{"compound": "Mn3Ni4Ga", "space_group": "P4/mmm", "method": "DFT-r2SCAN", "strain at the best match to Si(001) that keeps its symmetry [%]": 3.7, "smallest cell that fits Si(001) within 2% [Å²]": 148, "strain at the best simple match to Si(001) that keeps its symmetry [%]": 3.7, "strain at the best simple match to Si(001) [%]": 3.7}
{"compound": "Mn₃Co₁₃Be₂Si₂", "space_group": "P4/mmm", "method": "DFT-r2SCAN", "strain at the best match to Si(001) that keeps its symmetry [%]": 2.3, "strain at the best simple match to Si(001) that keeps its symmetry [%]": 2.3, "strain at the best simple match to Si(001) [%]": 2.3}